Simulation summary

Formula; Symmetry; Case; Functional; Remark; Result
wurtzite ZnO with Cd on 25% of the cation sites; -; (0001) film at +3% biaxial strain, one quasi-random Zn36Cd12O48 cell; LDA; "the same calculation in r2SCAN+rVV10 missed its lab check; the gap is narrow, which makes responses unsure"; "high-frequency dielectric constant perpendicular to the c axis 6.40; ε_∞,∥ 6.00"
ZnInGaO4; R3m; Se on O's site, ordered model, (1 Ga + 3 Zn)-coordinated O site, neutral, 1e20 defects/cm³, 300 K, relaxation-time approximation; r²SCAN + T-matrix and Boltzmann transport; "this method missed its lab check; the real, disordered material conducts heat much less well"; "ν at 50% cumulative κ_L 1.3 THz; phonon MFP Λ at κ_cum/κ_L = 50% 240 nm"
pair of neutral Sb and La atoms in vacuum; -; lowest electronic state found, relative to the separated-atom limit; scalar-relativistic MP2; not checked against measurements; "interaction energy at a separation of 1.8 Å 15.78 eV; interaction energy at a separation of 2 Å 5.729 eV; interaction energy at a separation of 2.2 Å 0.565 eV; interaction energy at a separation of 2.4 Å -1.960 eV; interaction energy at a separation of 2.6 Å -2.931 eV"
a free-standing (001) film of 6 cation layers cut from polar orthorhombic (Pca21) HfO2; -; polar axis c, 1×2 cell, with 1 × (O²⁻ added on the positive face and O²⁻ taken off on the negative face) per 52 Å² cell; r²SCAN+rVV10; not checked against measurements; "effective coordination number in cation layer 1, counted from the positively polarized surface 4.8; effective coordination number in cation layer 2, counted from the positively polarized surface 6.6; effective coordination number in cation layer 3, counted from the positively polarized surface 6.9; effective coordination number in cation layer 4, counted from the positively polarized surface 6.7; effective coordination number in cation layer 5, counted from the positively polarized surface 6.2; effective coordination number in cation layer 6, counted from the positively polarized surface 4.8"
NH2/H-terminated Si(100)-(2×1) (one of each per dimer, all NH2 on the same side of the dimer row); -; "Cl atom (bonded to Si; Cl-Si 2.08 Å) of intact adsorbed SiH2Cl2, surface concentration Γ = 0.85 nm⁻²"; PBEsol ΔSCF on r²SCAN+rVV10 geometries; "its lab check passed, but had no case like this; at best metastable, as a reacted form is lower"; E_B(Cl 2p3/2) (adsorbate-free surface E_vac = 0, calibrated to one experimental line) 203.76 eV
gas-phase reaction V(OMe)4 + H2O → V(OH)(OMe)3 + MeOH; -; -; r²SCAN-D4//PBE0-D3(BJ); not checked against measurements; enthalpy change of the reaction at 298 K 15.4 kJ/mol
the gas-phase reaction In(SiH3)Cl2 → In(SiH3)Cl + Cl; -; -; CCSD(T)//PBE0-D3(BJ); not checked against measurements; BDE at 298 K 375.6 kJ/mol
wurtzite-type ZnO with magnesium substituted on 25% of the cation sites; -; zero external stress, single Zn36Mg12O48 SQS cell, concerted ferroelectric switching via layered hexagonal geometry; LDA; not checked against measurements; "polarization reversal barrier 72.1 meV per formula unit; energy offset of the reversed-polarization state from the starting state, without dopant migration 0.0 meV per formula unit"
amorphous Al2O3 with 7.2 OH per 100 Å² of surface; -; "reaction O-H* + Mo(NMe2)4 → O-Mo(NMe2)3* + HNMe2 (Mo(NMe2)4 = tetrakis(dimethylamido)molybdenum) at a full inhibitor layer of bis(dimethylamino)dimethylsilane (bound by SiMe2(NMe2)2 + H* → SiC4H12N* + C2H7N; 1.8 per nm²), 1.11 nm² supercell, gas pressure 10 Pa"; transition-state theory on rev-vdW-DF2//r²SCAN+rVV10; "not checked against measurements; from a constrained structure, not a true saddle; one patch of a glass that a learned potential made; the slab has a lower form; with estimated vibrations"; "Arrhenius E_a of the reaction from the adsorbed state at 250 °C 1.31 eV; log10 of the forward rate constant from the adsorbed state (s⁻¹) at 250 °C -3.2; log10 of the reactive sticking coefficient at 250 °C -17.6"
O(2×1)/Mo(110) with threefold-hollow adsorption at θ_O = 0.5; -; Cl atom (bonded to 3 Mo of the surface) of reacted MoCl5 (split into Cl4Mo (on Mo and O) and Cl (on Mo)), surface concentration Γ = 0.89 nm⁻²; PBEsol ΔSCF on r²SCAN+rVV10 geometries; "not checked against measurements; other products may be lower"; Cl 2p3/2 binding energy shift relative to Cl bonded to H in gas-phase HCl (work function of the adsorbate-free surface added) -3.24 eV
interstitial O in amorphous In-Zn oxide (In:Zn = 1:2); -; charge -2, as an oxide ion, with O bonded to Zn at 1.88 Å, Zn at 2.12 Å, In at 2.16 Å, In at 2.45 Å; r2SCAN; a learned potential made the glass; "highest local vibrational mode frequency of the defect (harmonic, frozen host) 571 cm^-1; Bader charge on that O atom -1.27 e"
isolated slab with 12 metal-atom layers built from bulk ferroelectric Pca21 ZrO2 in the (011) orientation; -; P_s along c, 1 × (OH⁻ on the + face, H⁺ on the − face) adsorbed per cell of area 38 Å²; r²SCAN+rVV10; not checked against measurements; "surface energy per unit area (mean of both faces, relative to the crystal and free H2O at 0 K) 1.34 J/m2; E_form from bulk monoclinic P21/c and free molecular H2O at 0 K 299.1 meV per cation; polymorph energy of the bulk from which the slab was cut, measured from the monoclinic (P21/c) bulk 34.8 meV per cation"